Calculated properties

DFT (r2SCAN) gives interstitial O paired with V substituting for Cu in copper [#225] (supercell of 108 sites, pair distance 1.80 Å, 4 shared host neighbours, O with 5 neighbouring Cu) a change in relaxation volume upon pair formation of -0.7 Å^3, a greatest distance moved by a host atom of 0.21 Å, a q_Bader(V) of 1.17 e, a minimum V-Cu distance of 2.51 Å, a displacement of V from the ideal lattice site of 0.10 Å and a q_Bader(O) of -1.16 e.